Calculated properties

Q: What does GGA-PBEsol give for the (21-30)-plane 180° domain wall of wz-CuI (kinked IDB*, kink spacing 2½ cells, migrating by kink motion) (remark: not checked against measurements; the functionals may have ended in unlike forms of the wall; a lower form on the path isn't counted)?
A: The DW energy is 12 mJ/m².